First-principles data

formula & symmetry & system & method & remark & result & observed \\
\hline
Bernal-stacked bilayer BN in the parallel Ab Bc configuration & - & under a vertical pressure of 1 GPa, sites lettered from the bottom, anions in capitals & r2SCAN+rVV10 & not checked against measurements & calculated band gap 5.07 eV & - \\
ZrO$_2$:Sc (Pca2₁, 6.25% cation-site substitution, 1.56% of O sites vacant for charge balance) & - & clamped to the polar phase's (111) plane at +2% biaxial strain, in its own lowest orientation, one quasi-random Zr30Sc2O63 cell & DFT (LDA) & not checked against measurements & calculated band gap (counting any defect levels) 3.45 eV & - \\
antipolar orthorhombic (Pbca) ZrO2 with Ce on 12.5% of the cation sites, with the dopants clustered on neighbouring sites & - & stress-free, Zr28Ce4O64 cell & HSE06 on r2SCAN+rVV10 geometries & not checked against measurements & calculated band gap (counting any defect levels) 3.99 eV & - \\
a 3-layer stack of MoSe2 in AbA BcB CaC stacking & - & sites lettered from the bottom, anions in capitals & HSE06 on r2SCAN+rVV10 geometries & not checked against measurements & calculated band gap 1.62 eV & - \\
tetragonal (P42/nmc) ZrO2 with Zn on 3.12% of the cation sites and W on 3.12% of the cation sites & - & stress-free, one quasi-random Zr30ZnWO64 cell & DFT (LDA) & not checked against measurements & calculated band gap (counting any defect levels) 2.72 eV & - \\
polar Pca2₁ orthorhombic Hf$_{0.5}$Zr$_{0.5}$O$_2$ & - & (001) film at 0% biaxial strain, one quasi-random Hf16Zr16O64 cell, uniform polarization reversal with oxygen crossing the cation planes, through Pbcm & HSE06 on r2SCAN+rVV10 geometries & - & calculated band gap (at the transition state) 5.73 eV & - \\
180° polarization domain wall on (31-40) in wurtzite-structure MgS & - & an IDB* with a kink every 3½ cells, whose step moves those kinks & r2SCAN+rVV10 & not checked against measurements; small changes of the gap are unreliable & calculated band gap (of a single domain, on the supercell's k-mesh) 4.12 eV; calculated band gap (with the walls, on the supercell's k-mesh) 4.06 eV; valence band edge relative to a single domain's 0.07 eV; conduction band edge relative to a single domain's 0.01 eV & - \\
parallel bilayer of H-WTe2 on H-MoTe2 in AbA BcB stacking & - & sites lettered from the bottom, anions in capitals, strained to a common lattice & r2SCAN+rVV10 & not checked against measurements & calculated band gap 0.97 eV & - \\
polar orthorhombic Hf$_{0.5}$Zr$_{0.5}$O$_2$ (space group 29) with a cation-site Ge fraction of 6.25% & - & (001) film at +2% biaxial strain, one quasi-random Hf15Zr15Ge2O64 cell, uniform polarization reversal through the tetragonal structure & HSE06 on r2SCAN+rVV10 geometries & the tetragonal structure is distorted & calculated band gap (at the transition state) 5.54 eV & - \\
wurtzite AlN with Lu on 16.7% of the cation sites & - & (0001) film at +1% biaxial strain, one quasi-random Al40Lu8N48 cell, uniform polarization reversal through the layered hexagonal structure & HSE06 on r2SCAN+rVV10 geometries & - & calculated band gap (at the transition state) 3.34 eV & - \\
YScO3 & Pnma & - & DD-PBE0 on r2SCAN+rVV10 geometries & - & calculated band gap 6.69 eV & YScO3 (amorphous): band gap 6.0 eV (film) \\
Gd-substituted GaN in the layered hexagonal phase, kept flat, with Gd at 8.33% cation-site occupancy & - & clamped to the wurtzite phase's (0001) plane at -1% biaxial strain, one quasi-random Ga44Gd4N48 cell & DFT (r2SCAN) & the same calculation in HSE06 missed its lab check; 4f levels left out & calculated band gap (counting any defect levels) 2.19 eV & - \\
polar orthorhombic (Pca21) ZrO2 with Ba on 3.12% of the cation sites and compensating vacancies on 1.56% of the O sites & - & (111) film at +3% biaxial strain, one quasi-random Zr31BaO63 cell & HSE06 on r2SCAN+rVV10 geometries & not checked against measurements & calculated band gap (counting any defect levels) 5.29 eV & - \\
wurtzite Ga0.75Sc0.25N with B on 16.7% of the cation sites & - & stress-free, one quasi-random Ga28Sc12B8N48 cell & DFT (r2SCAN) & the same calculation in HSE06 missed its lab check & calculated band gap (counting any defect levels) 2.54 eV & - \\
calcium-doped wurtzite ZnO (33.3% of cation sites) & - & stress-free, one quasi-random Zn32Ca16O48 cell & HSE06 on r2SCAN+rVV10 geometries & this method missed its lab check & calculated band gap (counting any defect levels) 3.31 eV & - \\
bulk monoclinic (P21/c) HfO2 & - & clamped to the polar phase's lattice in its (001) plane, twofold axis a along the polar phase's long axis & HSE06 on r2SCAN+rVV10 geometries & not checked against measurements & calculated band gap 5.78 eV & - \\
HfO$_2$:Cd (Pca2₁, 9.38% cation-site substitution, 4.69% of O sites vacant for charge balance) & - & stress-free, one quasi-random Hf29Cd3O61 cell & DFT-PBEsol & not checked against measurements & calculated band gap (counting any defect levels) 2.91 eV & - \\
polar orthorhombic (Pca21) Hf0.5Zr0.5O2 with Sn on 18.8% of the cation sites & - & stress-free, one quasi-random Hf13Zr13Sn6O64 cell, uniform polarization reversal with oxygen crossing the cation planes, through Pbcm & HSE06 on r2SCAN+rVV10 geometries & - & calculated band gap (at the transition state) 4.90 eV & - \\
Hf$_{0.5}$Zr$_{0.5}$O$_2$ with the monoclinic P21/c structure, Gd acceptors on 6.25% of the cation sublattice, O-site vacancies (1.56%) providing charge compensation & - & clamped to the polar phase's (001) plane at +1% biaxial strain, in its own lowest orientation, one quasi-random Hf15Zr15Gd2O63 cell & DFT (r2SCAN) & not checked against measurements; 4f levels left out & calculated band gap (counting any defect levels) 4.31 eV & - \\
wurtzite Al0.75Sc0.25N with Ga on 16.7% of the cation sites & - & (0001) film at +2% biaxial strain, one quasi-random Al28Sc12Ga8N48 cell, uniform polarization reversal through the layered hexagonal structure & HSE06 on r2SCAN+rVV10 geometries & - & calculated band gap (at the transition state) 3.02 eV & - \\
wz-GaN with Ge and compensating vacancies on 6.25% and 2.08% of the cation lattice sites, respectively & - & stress-free, one quasi-random Ga44Ge3N48 cell, lowest unconstrained path found for polarization reversal in 48 formula units & HSE06 on r2SCAN+rVV10 geometries & - & calculated band gap (at the transition state) 2.39 eV & - \\
Ca+Si co-substituted GaN in the zinc blende structure (cation site fractions: Ca 16.7%, Si 16.7%) & - & stress-free, one quasi-random Ga32Ca8Si8N48 cell & HSE06 on r2SCAN+rVV10 geometries & this method missed its lab check & calculated band gap (counting any defect levels) 2.70 eV & - \\
antipolar orthorhombic (Pbca) Hf0.5Zr0.5O2 with Ca on 3.12% of the cation sites and compensating vacancies on 1.56% of the O sites & - & stress-free, one quasi-random Zr16Hf15CaO63 cell & HSE06 on r2SCAN+rVV10 geometries & not checked against measurements & calculated band gap (counting any defect levels) 5.43 eV & - \\
Ti-substituted HfO$_2$ (monoclinic, P21/c) with a Ti cation fraction of 25% & - & stress-free, one quasi-random Hf24Ti8O64 cell & DFT (LDA) & not checked against measurements & calculated band gap (counting any defect levels) 2.72 eV & - \\
wurtzite GaN with Mg on 8.33% of the cation sites and Ti on 8.33% of the cation sites & - & stress-free, one quasi-random Ga40Mg4Ti4N48 cell & HSE06 on r2SCAN+rVV10 geometries & this method missed its lab check & calculated band gap (counting any defect levels) 2.98 eV & - \\
monoclinic (P21/c) HfO2 with La on 6.25% of the cation sites and compensating vacancies on 1.56% of the O sites & - & clamped to the polar phase's (001) plane at -2% biaxial strain, in its own lowest orientation, one quasi-random Hf30La2O63 cell & r2SCAN+rVV10 & not checked against measurements & calculated band gap (counting any defect levels) 4.14 eV & - \\
180° polarization domain wall on (31-40) in wurtzite-structure LiI & - & an IDB* with a kink every 3½ cells, whose step moves those kinks, at +3% biaxial strain across the polar axis & r2SCAN+rVV10 & not checked against measurements; small changes of the gap are unreliable & calculated band gap (of a single domain, on the supercell's k-mesh) 4.79 eV; calculated band gap (with the walls, on the supercell's k-mesh) 4.77 eV; valence band edge relative to a single domain's 0.02 eV; conduction band edge relative to a single domain's 0.00 eV & - \\
1L-GaS on polar 1L α-In$_2$Se$_3$ & - & 2×2 on √3×√3 cells, rotated by 30°, the polar layer strained to fit, the polar layer's dipole towards GaS, which lies on its fourfold side & HSE06 on r2SCAN+rVV10 geometries & not checked against measurements & calculated band gap 1.47 eV & - \\
wurtzite Al0.75Sc0.25N with Mg on 8.33% of the cation sites and Hf on 8.33% of the cation sites & - & stress-free, one quasi-random Al28Sc12Hf4Mg4N48 cell & DFT (r2SCAN) & the same calculation in HSE06 missed its lab check & calculated band gap (counting any defect levels) 2.80 eV & - \\
single-layer NbOBr$_2$ with the NbOI$_2$-type structure & - & at -2% strain along the halogen-bridged axis with the other axis held, relaxed from a polar start & r2SCAN+rVV10 & not checked against measurements & calculated band gap 1.16 eV & - \\
yttrium-doped wurtzite Ga$_{0.75}$Sc$_{0.25}$N (8.33% of cation sites) & - & stress-free, one quasi-random Ga32Sc12Y4N48 cell & HSE06 on r2SCAN+rVV10 geometries & this method missed its lab check & calculated band gap (counting any defect levels) 3.49 eV & - \\
tetragonal (P42/nmc) Hf$_{0.5}$Zr$_{0.5}$O$_2$:Cr with Cr at a cation-site fraction of 12.5% and compensating V_O at an O-site fraction of 3.12% & - & stress-free, one quasi-random Hf14Zr14Cr4O62 cell & r2SCAN+rVV10 & not checked against measurements; the tetragonal cell is distorted, and is tetragonal only on average & calculated band gap (counting any defect levels) 2.05 eV & - \\